DFT results

pristine p(2×2)-reconstructed Ge(100) with buckled dimers, surface Ge atom (bonded to 3 Ge, and to N of the adsorbate; 0.5 Å below the adsorbate-free surface's top heavy atom) beside intact adsorbed trisilylamine, at a coverage of 0.78/nm²
functional: r2SCAN on r2SCAN+rVV10 geometries
remark: at best metastable, as a reacted form is lower
atoms-in-molecules (AIM) charge on Ge in the ground state: 0.22 e
Ge Bader charge (core-hole state, incl. hole charge): 0.01 e